{"compound": "monoclinic zirconium(IV) oxide", "space_group": "P21/c", "system": "Nb-N pair (Nb_Zr–N_O)", "method": "DFT (r2SCAN)", "metastable transition level above valence band (+4/+3) [eV]": 0.50, "metastable transition level above valence band (+3/+2) [eV]": 0.88, "metastable transition level above valence band (+2/+1) [eV]": 0.85, "metastable transition level above valence band (+1/0) [eV]": 0.58}
{"compound": "C6H12N2NiO6", "space_group": "P21", "system": "(101) slab, top layer H (out of CH), then OH3 (out of CONH3), H, a half-occupied layer of H, H, CN (out of CONH3), CN, CH, 2 H, C (out of CH) and Ni", "method": "r2SCAN+U+rVV10", "calculated gap at face [eV]": 2.60}
{"compound": "ZnIn2SnAs4", "space_group": "I-42m", "system": "(101) surface, ending in half a plane of Zn over As, from the bulk band edges", "method": "hybrid DFT (HSE06)", "ionization potential [eV]": 5.14}
{"compound": "distrontium stannate (Sr2SnO4)", "space_group": "Cmce", "system": "(010) slab, top layer O, then Sr", "method": "DFT (r2SCAN)", "filled surface states above valence top [eV]": 0.21, "empty surface states below conduction bottom [eV]": 0.17, "tensile surface stress averaged over directions [N/m]": 1.7}